Q: What does DD-r2SCANH with spin-orbit coupling give for sanmartinite (ZnWO$_{4}$)?
A: The calculated bandgap energy is 5.04 eV.

Task: estimate the PBEsol result for YNi$_{2}$Zn$_{3}$ in #191 (wavelength: 633, thickness: 10).
Answer: smallest eigenvalue of the plasma frequency tensor 4.81 eV, reflectance (633 nm) 54 %, quasi-static Q$_{LSPR}$ (−ε$_{1}$/ε$_{2}$) at 633 nm 0.46, L* 78, a* (+ red, − green) -2 and b* value 0.00